Computed values

Q: What does PET-OMat-S (machine-learned potential) give for a neutral Cr vacancy in Cr2GaC MAX phase (P63/mmc) (32-atom cell, from the pure elements)?
A: The formation energy is 1.78 eV.

Task: estimate the r2SCAN result for In substituting for Ge in GeSc2Te4 (I-4m2) (1 in 5) (remark: doubtful: the cells may differ in a second way, such as a distortion that only some of them made, so their differences needn't come from the stated change).
Answer: substitution energy -0.42 eV

Q: What does MACE-MPA-0 (machine-learned potential) give for Ni substituting for Li in LiFe₂ZnAs₂ (P4mm, #99) (1 in every 4 substituted)?
A: The substitution energy is 0.93 eV.

Q: What does PET-OMat-S (machine-learned potential) give for Fe₃Cu (Pm-3m, #221)?
A: The formation energy is 0.12 eV per atom.

Q: What does PBEsol give for the ordered CdS₀.₅Se₀.₅(11-20) surface (R3m, #160) (film 8.4 angstroms in thickness)?
A: The theoretical band gap is 1.50 eV.

Task: estimate the PET-OMat-S (machine-learned potential) result for the γ-molybdenum monocarbide(11-20) surface (P-6m2, #187) (film 7.2 angstroms in thickness).
Answer: surface energy 3.46 J/m²

Task: estimate the r2SCAN result for AgCl (silver(I) chloride) (F-43m, #216).
Answer: mean electronic relative permittivity 3.512, long-wavelength refractive index (mean over directions) 1.874 and birefringence (extraordinary less ordinary index) 0.000
Experimentally, AgCl (Fm-3m) has a refractive index of 2.0965 (at 500 nm, 297.05 K). Experimentally, AgCl (phase not stated) has an electronic permittivity of 4 (from n squared).

Task: estimate the PBEsol result for PbCl2-type thorium(IV) sulfide.
Answer: formation energy -2.08 eV per atom
In the lab, ThS2 (Pnma) shows a formation enthalpy of -626.3 kJ/mol, or -2.164 eV/atom (298 K).

Q: What does r2SCAN give for ordered Si₀.₅Ge₀.₅ (P2₁, #4)?
A: The energy of mixing from Ge and Si in the P43212 structure is 23.47 meV/atom.

Q: What does GFN1-xTB (tight binding) give for a free-standing 2D crystal of ordered MoSe₁.₅S₀.₅ (remark: doubtful: the cell and its end members may not have kept one structure)?
A: The energy of mixing from MoS2 and MoSe2 as such sheets is -1.777 meV/atom.

Q: What does PBEsol give for the orthorhombic ytterbium(II) hydride(110) surface (film 5.9 angstroms in thickness)?
A: The surface energy is 0.98 J/m².

Task: estimate the PET-OMat-S+D3(BJ) (machine-learned potential) result for a neutral missing As atom (site 2 of 3) in In₄GaP₂As₃ (Cm, #8) (relative to the pure elements, supercell of 30 atoms).
Answer: formation energy 2.68 eV